Calculated properties

Q: What does r2SCAN give for a free-standing 3.99 nm thick (110) film of Nb (Im-3m) (17 atomic layers)?
A: The separation of atomic planes 1 and 2 from the top after relaxation is 2.241 angstrom, the separation of atomic planes 2 and 3 from the top after relaxation is 2.352 angstrom and the separation of atomic planes 3 and 4 from the top after relaxation is 2.335 angstrom.

Q: What does r2SCAN give for a freestanding (110) thin film (t = 1.13 nm) of cubic CoSi₂ (Fm3̄m, No. 225) (slab of 6 atomic layers, ordered Cl adlayer (5 atoms/nm²) on the top surface)?
A: The separation of atomic planes 1 and 2 from the top after relaxation is 1.789 angstrom, the separation of atomic planes 2 and 3 from the top after relaxation is 1.886 angstrom and the separation of atomic planes 3 and 4 from the top after relaxation is 1.869 angstrom.

Q: What does r2SCAN give for a freestanding (110) thin film (t = 1.12 nm) of cubic W (Im3̄m, No. 229) (slab of 5 atomic layers, ordered N adlayer (7 atoms/nm²) on the top surface)?
A: The separation of atomic planes 1 and 2 from the top after relaxation is 2.234 angstrom, the separation of atomic planes 2 and 3 from the top after relaxation is 2.243 angstrom and the separation of atomic planes 3 and 4 from the top after relaxation is 2.250 angstrom.

Task: estimate the r2SCAN result for a freestanding (111) thin film (t = 0.71 nm) of cubic Ag (Fm3̄m, No. 225) (slab of 3 atomic layers, ordered F adlayer (6.9 atoms/nm²) on the top surface).
Answer: separation of atomic planes 1 and 2 from the top after relaxation 2.321 angstrom and separation of atomic planes 2 and 3 from the top after relaxation 2.362 angstrom

Q: What does r2SCAN give for a freestanding (110) thin film (t = 0.42 nm) of cubic Al₂Au (Fm3̄m, No. 225) (2-layer slab)?
A: The separation of atomic planes 1 and 2 from the top after relaxation is 2.047 angstrom.